* VGaO$_{3}$ (110) (Cmcm, No. 63), film 9.0 angstroms in thickness: r2SCAN (remark: not the ground state; doubtful: the cell's symmetry or starting geometry may have kept it from a lower structure) CBM depth below vacuum 5.2 eV
* BaMgAsH (11-20) (P3m1, No. 156), film 9.0 angstroms in thickness: HSE06 specific surface energy 0.7 J/m^2